First-principles data

Sc5Al2P7 in C2/m
functional: SevenNet-l3i5 (machine-learned potential)
volume: 18 Å³/atom

trigonal Zr2VY in P3m1
functional: DFT-PBE
volume: 23 Å³/atom